Calculated properties

RPBE gives Pd occupying Al sites at the (211) twin boundary of θ-CuAl2 (solute coverage of one atom per 0.74 nm²) (remark: not checked against measurements) a minimum segregation energy over all sites, relative to a substitutional site in bulk CuAl2 (negative if bound) of -0.63 eV.

r2SCAN predicts that Al substituting for Cu at the coincidence interface of Al-terminated θ-CuAl2(001) with Ta-terminated WC-type TaN(0001) (antisite areal density 1/1.08 nm⁻², 3:15 coincidence-site supercell, twisted by 15°, with 0.1% and -3.7% strain on TaN) (remark: not checked against measurements; an idealized interface, with no sites tried inside the TaN) has a minimum segregation energy over all sites, relative to a substitutional site in bulk CuAl2 (negative if bound) of -0.47 eV.